CsKNa2Te2 (P4mm, #99), neutral potassium vacancy, calculated in a cell of 24 atoms / r²SCAN / average outward breathing displacement of the defect's nearest neighbours: 0.004 Å / largest displacement of a host atom: 0.197 Å
CsMgAgS2 (Cmme), neutral Mg-on-Ag antisite, 30-atom cell / r²SCAN / average outward breathing displacement of the defect's nearest neighbours: 0.091 Å / largest displacement of a host atom: 0.097 Å
CsRbAuP (P2_1/m, #11), neutral phosphorus vacancy, calculated in a cell of 32 atoms / r²SCAN / average outward breathing displacement of the defect's nearest neighbours: -0.060 Å / largest displacement of a host atom: 0.366 Å
Lu2AlNbO7 (Cm), neutral O vacancy (site 3 of 5), 33-atom cell / HSE06 / average outward breathing displacement of the defect's nearest neighbours: -0.266 Å / largest displacement of a host atom: 0.356 Å
ordered Cd0.875Zn0.125Te (P3m1, #156), neutral tellurium vacancy (site 1 of 8), calculated in a cell of 48 atoms / HSE06 / average outward breathing displacement of the defect's nearest neighbours: -0.501 Å / largest displacement of a host atom: 0.986 Å
Ba2RuN2 (I4/mmm, #139), neutral barium vacancy, calculated in a cell of 25 atoms / r²SCAN / average outward breathing displacement of the defect's nearest neighbours: 0.275 Å / largest displacement of a host atom: 0.712 Å
PbBi3Fe3TiO12 (P1, #1), neutral bismuth vacancy (site 2 of 3), calculated in a cell of 40 atoms / HSE06 (remark: not the ground state) / average outward breathing displacement of the defect's nearest neighbours: 0.261 Å / largest displacement of a host atom: 0.532 Å
Ge7S3SeTe3 (P1, #1), neutral antisite selenium on the sulfur sublattice (site 2 of 3), calculated in a cell of 70 atoms / PBEsol / average outward breathing displacement of the defect's nearest neighbours: 0.066 Å / largest displacement of a host atom: 0.117 Å